cubic Fe2NbGe (Fm-3m, #225) by r2SCAN → net spin moment 0.00 μB/atom
monoclinic Rb2MgPu2S6 (C2/m, #12) by r2SCAN+rVV10 → net spin moment 0.73 μB/atom
orthorhombic Co2AlB2 (Cmmm, #65) by r2SCAN → net spin moment 0.00 μB/atom
monoclinic Cu2NiGeO4 (P2/m, #10) by r2SCAN+U → net spin moment 0.00 μB/atom
monoclinic CuTi2S4 (C2/m, #12) by r2SCAN → net spin moment 0.00 μB/atom
tetragonal LaSc4Zn5 (P4/mmm, #123) by r2SCAN → net spin moment 0.00 μB/atom
tetragonal Ta5VW4 (P4/mmm, #123) by r2SCAN → net spin moment 0.00 μB/atom
monoclinic Ce3ScHf2P6 (C2/m, #12) by r2SCAN → net spin moment 0.00 μB/atom
Ca2PaPuAs4 (P2/m) by r2SCAN+rVV10 → net spin moment 0.62 μB/atom
SrMoO3 (Ibam) by r2SCAN+U → net spin moment 0.00 μB/atom
tetragonal SrLa14Y (P4/mmm, #123) by r2SCAN → net spin moment 0.00 μB/atom
tetragonal Am3Si6N11 (P4bm, #100) by r2SCAN → net spin moment 0.90 μB/atom